Computed values

r2SCAN gives InSn4Bi (C2/m) an average partial charge on indium by Bader partitioning of 0.15 e, an average partial charge on tin by Bader partitioning of -0.02 e and an average partial charge on bismuth by Bader partitioning of -0.09 e. r2SCAN gives In7Ga2Bi2 (C2/m) an absolute value of eQV_zz/h at the bismuth nucleus of 198 MHz and a highest Bi NQR frequency of 33.0 MHz. r2SCAN gives TaMoC (C2/m) a rigidity modulus of 151 GPa, an elastic modulus of 383 GPa, a Poisson's ratio ν of 0.26, a volumetric mass density of 12.2 g/cm³, a bulk modulus (K) of 271 GPa and a universal anisotropy factor AU of 0.31. r²SCAN+rVV10 gives C8H8AgN3O3 (P-1) a hole effective mass mh* at 5° from [001] of 1.2 m_0, a hole effective mass along a direction 14° from [1−10] of 6.5 m_0 and a hole effective mass along a direction 22° from [110] of 17 m_0. r2SCAN gives Y6GaSe5 (C2/m) a dNN(Y–Ga) of 2.81 Å and a dNN(Y–Se) of 2.90 Å. r²SCAN+rVV10 predicts that ordered AuTe1.5Se0.5 (P-1) has a DOS(EF) of 0.44 per eV per atom. r²SCAN+U gives Ca2MnPuO6 (R-3) an energy above hull (E_hull) of 91 meV per atom, a volumetric mass density of 6.26 g/cm³ and a formation enthalpy with spin-orbit coupling of -2.985 eV/atom. r2SCAN gives Ni3Pt (C2/m) a relative change in magnetic moment per unit volumetric strain, (dM/M)/(dV/V) of 0.95 and a bulk modulus (K) of 209 GPa. r2SCAN gives Cr2GaC (chromium gallium carbide) (R-3m) an average interband ε₂ between 800 and 2500 nm of 34. r²SCAN shifted to the HSE06 gap + spin-orbit coupling predicts that CaBi2O4 (R3m) has a refractive index in the long-wavelength limit of 2.40, an electronic contribution to the dielectric constant of 5.76, an index of refraction at 589 nm of 2.63, a birefringence Δn at long wavelengths of 0.010, a Δn(589 nm) of 0.040 and an energy at which direct absorption first reaches 1 per micrometre of 2.48 eV. r2SCAN gives Ba2AlGe2 (Ibam) an incompressibility of 34 GPa. r2SCAN gives WPd4Pt4 (I4/mmm) a ħω_p of 4.82 eV, an RMS Fermi velocity of 3.75 ×10⁵ m/s, a ρ0λ product of 9.47 ×10⁻¹⁶ Ω m², a lowest plasma frequency ωp of 4.40 eV, a highest plasma frequency ωp in any direction of 5.01 eV and a ρλ product along the best axis of 8.94 ×10⁻¹⁶ Ω m². r²SCAN+rVV10 gives Ag3TaF8 (C222) an energy separation between the two highest valence bands of 0.19 eV. r²SCAN+rVV10 gives C14H10CdN12S2 (C2/c) an energy separation between the two highest valence bands of 0.00 eV. r2SCAN gives BaGa (P-1) a single-crystal elastic constant C11 of 45.8 GPa, a single-crystal elastic constant C12 of 14.1 GPa, a single-crystal elastic constant C13 of 12.2 GPa, a single-crystal elastic constant C22 of 42.7 GPa, a single-crystal elastic constant C23 of 20.8 GPa and a single-crystal elastic constant C33 of 49.5 GPa. r2SCAN predicts that Li3Cu2Ge2 (R-3m) has a real relative permittivity (n² − k²) at 633 nm of -8.0 and an imaginary part of the dielectric function at 633 nm of 8.3. r²SCAN+rVV10 predicts that SrAg2PbCl8 (P-1) has a modulus of the Ag atomic spin moment with SO coupling of 0.34 Bohr magnetons. r²SCAN+U predicts that TlMgNpBr6 (P-31c) has an energy above hull (E_hull) of 42 meV per atom and a volumetric mass density of 4.81 g/cm³. r2SCAN predicts that Y4Ni11In20 (C2/m) has a formation energy from the elements of -0.36 eV/atom. r²SCAN+rVV10 predicts that C16H12N2O5Zn (P21) has a hole effective mass along b of 7.5 m_0, a hole effective mass mh* at 6° from [001] of 8.1 m_0 and a hole effective mass at 6° from the a* axis of 31 m_0. r2SCAN gives Ti5P3 (Pnma) an average partial charge on titanium by Bader partitioning of 1.17 e and an average partial charge on phosphorus by Bader partitioning of -1.94 e. HSE06 predicts that Ra2AmF8 (C2/m) has a calculated electronic band gap of 3.46 eV. r2SCAN predicts that Zn2SnSiAs4 (I-42m) has a zinc 3d occupation number per atom of 10, an occupied Zn 3d band center relative to the valence band maximum of -7.01 eV, a tin 5s occupation number per atom of 1.3, an occupied Sn 5s band center relative to the valence band maximum of -8.06 eV, a tin 5p occupation number per atom of 2.2 and a silicon 3p occupation number per atom of 2.4. r²SCAN+rVV10 gives Ba2PdBi3 (Pmm2) an avg. Bader vol. (Ba) of 29.9 Å³, an avg. Bader vol. (Pd) of 29.4 Å³ and an avg. Bader vol. (Bi) of 40.5 Å³. r2SCAN gives Ba3Al2(HPO3)6 (R-3) a phosphorus 3p occupation number per atom of 1.5, an occupied P 3p band center relative to the valence band maximum of -5.09 eV, an oxygen 2p occupation number per atom of 5.1 and an occupied O 2p band center relative to the valence band maximum of -2.41 eV. r²SCAN shifted to the HSE06 gap predicts that Rb3Ag2ZnF9 (P-3m1) has a calculated blueshift of the absorption onset from the bandgap of 0.13 eV, an energy at which direct absorption first reaches 10 per micrometre of 0.73 eV, a direct contribution to the absorption coefficient at 589 nm of 31 per μm and a photovoltaic efficiency limit of a 0.5 μm film from direct optical transitions of 8.3 %. r2SCAN gives CrRh2Au (P4/mmm) a DOS(EF) of 0.80 per eV per atom. r²SCAN+rVV10 predicts that HgNbI6 (C2/m) has an average electron effective mass of 1.60 m_0. r2SCAN predicts that Zr3Cu4Sn4 (I-42m) has a CIE L* of 74, a CIE a* of 3, a b* coordinate in CIELAB colour space of 2 and a chroma (C*ab) of 4. r2SCAN gives Pr3ReO7 (Cmcm) a K/G of 2.02, a longitudinal elastic wave velocity (vl) of 5.54 km/s, a transverse sound velocity of 3.03 km/s, a Debye velocity of 3.37 km/s, a Debye temperature of 413 K and a minimal lattice thermal conductivity (k_min) of 1.1 W/mK. r2SCAN gives Y5Sc5Sn6 (Amm2) a Curie–Weiss temperature of 36 K. r2SCAN predicts that Y3Fe8Ni (R-3m) has a nearest-neighbour spacing d(Fe–Fe) of 2.47 Å, a dNN(Fe–Ni) of 2.58 Å and a dNN(Y–Fe) of 2.97 Å.